Simulation summary

compound; symmetry; case; method; Bader charge of one Zr atom 2.3 Å from the defect center (lower value of the 2 types at that distance) [e]; partial charge q from Bader analysis of one Zr atom 2.3 Å away from the defect center, the higher in signed value of 2 types there [e]; Q_O (Bader, single atom at r = 2.3 Å from the defect centre) [e]; Q_O (Bader, single atom at r = 2.4 Å from the defect centre) [e]; Q_O (Bader, single atom at r = 2.6 Å from the defect centre) [e]; Q_O (Bader, single atom at r = 2.8 Å from the defect centre) [e]
monoclinic ZrO2; P21/c; C on O's site next to Ca on Zr's site, charge -2, on the O site with 3 Zr at 2.05 to 2.16 Å; r2SCAN; 2.44; 2.51; -1.37; -1.30; -1.34; -1.31